* TaHf$_{2}$S$_{4}$Se$_{2}$ [C2/m, No. 12], sheet, number of layers: 2: r2SCAN+SOC electron work function 5.2 eV
* ZrS [P4/nmm], Ag substituting for Zr, 1 in 16: hybrid DFT (HSE06) near-Fermi-level density of states (DOS, window half-width ≈ 0.4 eV) 0.437 states/eV per atom